DFT results

compound, space group, system, method, remark, result
InAlS3, "Cm, No. 8", -, DFT-PBEsol, -, ΔE_f -0.80 eV/atom
Sn4S5Se3, P1, "neutral S vacancy (site 5 of 5), 24-atom cell, from the pure elements", r2SCAN+rVV10, doubtful: it includes the strain energy of another functional's geometry, E_form 1.95 eV
HgSnNP (11-20) surface, "P3m1, No. 156", thickness t = 7.9 Å, HSEsol, -, EA 4.48 eV
B3Al2As5 (100) surface, "C2, No. 5", thickness t = 16.5 Å, HSE06@PBE, -, EA 3.45 eV
TaWMo2S8, "Pmm2, No. 25", -, PBE+D3(BJ), -, unit-cell parameter a 3.192 Å; lattice parameter b 11.96 Å; unit cell dimension c 5.532 Å
V2RuCoGe2 (100) surface, "Pmn21, No. 31", thickness t = 5.7 Å, DFT-PBEsol, -, DOS within ~0.2 eV of E_F 1.066 states/eV per atom
orthorhombic FeB4, -, "C atom occupying a B lattice site (7-fold site), doped with 3.12% carbon", DFT-r2SCAN, -, DOS within ~0.4 eV of E_F 0.302 states/eV per atom
V2RhCoGe2 (100) surface, "Pmn21, No. 31", thickness t = 7.4 Å, DFT-r2SCAN, -, DOS within ~0.2 eV of E_F 0.869 states/eV per atom
cubic La2O3, "Ia-3, No. 206", "Lu atom occupying a La lattice site (site 2 of 2), 1 out of 16", DFT-r2SCAN, -, unit-cell parameter a 11.32 Å; average distance from the dopant site to its 6 nearest neighbors 2.285 Å; relative change in mean atomic volume -1.665 %
BiTaO4 (110) surface, "I41/amd, No. 141", thickness t = 8.0 Å, CHGNet 0.3.0+D3(BJ) (machine-learned potential), -, E_surf 0.77 J/m2
In2GaTe3, "P-3m1, No. 164", "neutral missing In atom, 24-atom host supercell, chemical potentials taken from the elemental phases", DFT-PBEsol, -, E_form 0.40 eV
Hg5S4Te, "I-4m2, No. 119", "P atom occupying a Te lattice site, 1 out of 5", HSE03, doubtful, net magnetic moment of the simulation cell (spin only) 2.998 Bohr magnetons
Mg4GeSiO8, P3m1, "Sb substituting for Mg (site 2 of 2), 1 in 8", PET-OMat-S (machine-learned potential), -, substitutional energy 5.25 eV
InZrCN, P4/mmm, "(110) surface, 9.3 Å film", DFT-PBE, -, E_surf 0.76 J/m2
GeGaSbTe4, "R3m, No. 160", "two-dimensional (2D) nanosheet, 2-layer-thick film", DFT (LDA), -, DOS within ~0.2 eV of E_F 0.414 states/eV per atom
KNaGeF6, F-43m, "O substituting for F, 16.7% O", DFT-r2SCAN, -, net magnetic moment of the simulation cell (spin only) 1 Bohr magnetons; largest on-site spin moment 0.549 Bohr magnetons
Na4OBr2 (001) surface, "I4/mmm, No. 139", thickness t = 21.8 Å, DFT (LDA), doubtful: the cell may not be fully relaxed, EA 2.36 eV
HfNbCN (11-20) surface, "R3m, No. 160", thickness t = 7.9 Å, DFT-PBE, doubtful: it includes the strain energy of another functional's geometry, E_surf 2.98 J/m2
BaAg2SnS4, I222, "(010) surface, 10.7 Å film", r2SCAN+rVV10, doubtful: it includes the strain energy of another functional's geometry, E_surf 0.43 J/m2
TiBr4, "C2/c, No. 15", "S atom occupying a Br lattice site (1-fold site), doped with 4.17% sulfur", PBE+D3(BJ), -, net magnetic moment of the simulation cell (spin only) 1 Bohr magnetons; largest on-site spin moment 0.412 Bohr magnetons
Ca3Ag3AsP2, "P3, No. 143", "neutral missing P atom (next to 6 Ag and 3 Ca), 27-atom host supercell, chemical potentials taken from the elemental phases", DFT-PBE, -, E_form 1.99 eV
MgZnO2 (11-20) surface, "R-3m, No. 166", thickness t = 9.0 Å, DFT-PBE, doubtful: it includes the strain energy of another functional's geometry, E_surf 1.95 J/m2
VSe2, "P-3m1, No. 164", -, PBE+D3(BJ), not the ground state, ΔE_f -0.69 eV/atom
Ag2O3 (010) surface, "Fdd2, No. 43", thickness t = 12.9 Å, DFT-r2SCAN, -, EA 6.43 eV
WMoN2, "P63/mmc, No. 194", "neutral missing W atom, 32-atom host supercell, chemical potentials taken from the elemental phases", DFT-r2SCAN, doubtful: it includes the strain energy of another functional's geometry, E_form 0.41 eV
GeSiSO3, "P1, No. 1", -, DFT-PBEsol, -, CBM effective mass 0.51 mₑ
Ge3SSeTe (11-20) surface, "P3m1, No. 156", thickness t = 9.9 Å, WC, -, EA 4.04 eV
pyrite-type ZnSe2 (110) surface, -, thickness t = 4.5 Å, PET-MAD-S 1.6 (machine-learned potential), -, E_surf 0.30 J/m2
MoReS3Se, "Pm, No. 6", "two-dimensional (2D) nanosheet, 2-layer-thick film", rVV10, -, energy of cleavage 0.51 J/m2
FeSb2, -, "(010) film, about 13 Å thick", DFT-PBE, -, WF 4.67 eV
cubic Laves phase ScAl2, -, "neutral Al-on-Sc antisite defect, Sc-rich limit, 24-atom supercell", WC, doubtful: it includes the strain energy of another functional's geometry, E_form 2.48 eV
Al8P3As2Sb3, "P3m1, No. 156", "neutral Sb-on-Al antisite defect (next to 1 As and 3 Sb), 48-atom host supercell, chemical potentials taken from the elemental phases", MACE-MPA-0 (machine-learned potential), -, E_form 1.32 eV